Calculated properties

Within r2SCAN meta-GGA, an Au_Cd center (site 3 of 5) in MgCd5S4Te2 in Cm (1 in 15) (remark: doubtful) is found to have an energy of substitution of 1.94 eV.

BaIrO4 in C2/c was studied in DFT (PBEsol), where its average DOS within approximately ±0.4 eV of the Fermi level equals 0.531 states/eV per atom, its spin polarisation of the electronic states near the Fermi level equals 41.15 % and its largest single-site spin moment (m_max) equals 0.455 μ_B.